DFT results

SiH2CH3 on the Si-terminated RhSi(011) surface (MnP type, axes b < a < c) with a precoverage of 10.1 F per nm², 1.58 nm² cell; rev-vdW-DF2 (remark: the surface itself rearranges; the layer rearranges into a lower form than its reference; an adsorbed state may be short-lived; the layer has a lower arrangement that the search missed; may include a further rebuilding of the surface); shortest Si–Rh bond length between adsorbate and surface 2.42 Å; shortest Si(adsorbate)–Si(surface) bond length 2.90 Å; shortest H–Rh bond length between adsorbate and surface 1.70 Å; intra-adsorbate C–H bond length 1.10 Å; intra-adsorbate C–Si bond length 1.86 Å; longest Si-H bond length in the adsorbate 1.69 Å